gaseous Mn(iPr-amd)2, name: bis(N,N'-diisopropylacetamidinato)manganese by ωB97X-D3(BJ) → Mn–N interatomic distance (central atom to ligand) 2.116 Å, minimum bond angle θ(N–Mn–N) 63 °, largest angle subtended at Mn by two N atoms 137 °